Computed values

N-vacancy defect near the interface between SiO₂ and GaN(1-100), 6.2 Å into the GaN from interface 1, total charge +2, reaction: H in the N vacancy → the vacancy + H on a nearby anion | DFT-HSE06 (remark: one path at one site in one model; a higher saddle may be missing; not checked against measurements) | barrier for the forward reaction 2.24 eV | reverse activation energy 1.07 eV
an O vacancy near the interface of amorphous Al2O3 on amorphous SiO2, 0.9 Å into the amorphous SiO2 from interface 1, total charge +1, reaction: Si-H-Si → Si-Si + H on a nearby anion | DFT-HSE06 (remark: one path at one site in one model; not checked against measurements) | barrier for the forward reaction 1.23 eV | reverse activation energy 1.20 eV | reaction energy ΔEr (EFS − EIS) 0.03 eV
defect-free O site near the interface of GeO₂ on the Ge(001) substrate, 0.6 Å into the amorphous GeO2 from interface 1, total charge +1, reaction: H in a bond of the channel → H on the interface's O | DFT-r2SCAN (remark: one path at one site in one model; an end point may not be fully relaxed; more than one step, with one saddle converged; the reactants have a lower arrangement; not checked against measurements) | barrier for the forward reaction 0.74 eV
non-defective Al-O bond near the Al₂O₃-on-GaN(0001) interface, 1.1 Å into the amorphous Al2O3 from interface 2, the N face, (000-1), of GaN against Al2O3, total charge 0, reaction: Al-O + H2 → Al-H + H-O | RPBE (remark: one path at one site in one model; not checked against measurements) | barrier for the forward reaction 1.81 eV | reverse activation energy 0.28 eV | reaction energy ΔEr (EFS − EIS) 1.53 eV